DFT results

Task: estimate the HSE06 ΔSCF on r2SCAN+rVV10 geometries result for a Cl atom (bonded to Al, and to Hf of the surface) of intact adsorbed AlMe2Cl on F-terminated m-HfO2(-111) (18.3 F nm⁻²) (adsorbate coverage of 0.76 per nm²) (remark: not checked against measurements; the surface is metastable, as it has a lower form; a bond of the surface opens).
Answer: core-level Cl 2p3/2 binding-energy shift (relative to Cl bonded to Al in gaseous AlMe2Cl) -0.02 eV